DFT results

Crystal; Space group; System; Theory; Remark; Result
Os2K2O9; P-1, #2; -; r²SCAN; -; energy of formation -1.3 eV/atom
M-TaNdO4; -; -; r2SCAN0; 4f levels left out; calculated least direct gap 7.01 eV
Au3Cu6Pt3Y; Imm2, #44; -; LDA; -; bulk modulus 192 GPa
ThSiPO2N3; P21/c; -; r²SCAN; -; net moment 0.0 μB/atom
IrW; P2/m, #10; (001) face; r²SCAN; on (001), next to Ir; "barrier to splitting gaseous H2O in r2SCAN 0.92 eV; barrier to splitting adsorbed H2O in r2SCAN 1.30 eV; transition-state energy for splitting H2O in r2SCAN 0.92 eV; energy of H2O's fragments side by side in r2SCAN 0.37 eV"
Ca2LaTaO6; R3; -; r²SCAN; -; energy of formation -3.4 eV/atom
ZnAg3O4; R-3m, #166; -; HSE06; -; calculated least direct gap 1.22 eV
BeCd5K12Te11; P1, #1; -; r2SCAN+rVV10; -; bulk modulus 16 GPa